Calculated properties

MACE-MPA-0 (machine-learned potential) predicts that AlGaTi2 in P4/mmm (uniaxial strain ∥ [110]: +3%) has an energy relative to the unstrained structure of 5.128 meV atom⁻¹ and a uniaxial stress (+ tensile, − compressive) of 3.489 GPa.
r2SCAN predicts that Al2PAs in R3m (+3% strain along the [0001] axis, no transverse cell relaxation) has an energy relative to the unstrained structure of 9.634 meV atom⁻¹ and a uniaxial stress (+ tensile, − compressive) of 4.726 GPa.
MACE-MPA-0 (machine-learned potential) predicts that Sn2NiAu in P-6m2 ((0001)-plane biaxial strain: -2.4%) has an energy relative to the unstrained structure of 8.989 meV atom⁻¹ and an average in-plane normal stress (+ tensile, − compressive) of -2.785 GPa.
PBEsol gives Li4AgF5 in C2/m (+0.75% biaxial strain in the (001) plane) an energy relative to the unstrained structure of 0.146 meV atom⁻¹ and an average in-plane normal stress (+ tensile, − compressive) of 0.765 GPa.